Computed values

Formula	Theory	Remark	Bond dissociation energy (BDE) at 0 K [eV]
dissociation of SiH<sub>3</sub>(NCO) into SiH<sub>2</sub>(NCO) and H in the gas phase	PBE0-D3(BJ)//ωB97X-D3(BJ)	not checked against measurements	3.70
gas-phase dissociation SiCl2(OMe2) → SiCl2 + Me2O	PBE0-D3(BJ)//ωB97X-D3(BJ)	not checked against measurements	0.66
dissociation of ReO<sub>3</sub>(OH) into ReO<sub>2</sub>(OH) and O in the gas phase	PBE0-D3(BJ)//ωB97X-D3(BJ)	not checked against measurements	5.90
dissociation of TiF<sub>3</sub>(NH<sub>3</sub>) into TiF<sub>2</sub>(NH<sub>3</sub>) and F in the gas phase	ωB97M-V//ωB97X-D3(BJ)	not checked against measurements	6.11